Calculated properties

PBEsol ΔSCF on r2SCAN+rVV10 geometries predicts that a surface Zr atom (bonded to 6 O, and to Cl of the adsorbate; 1.5 Å below the adsorbate-free surface's top heavy atom; one of 2 alike) beside the adsorbed product of the step O-H* + HfCl4 → O-HfCl3* + HCl on monoclinic ZrO2(-111) hydroxylated to 4.5 bridged OH groups/nm² (at a coverage of 0.75/nm²) (remark: its lab check passed, but had no case like this; the product may have lower forms; less sure for a transition metal in a compound) has a Zr 3d5/2 binding energy shift relative to the substrate peak of -0.14 eV.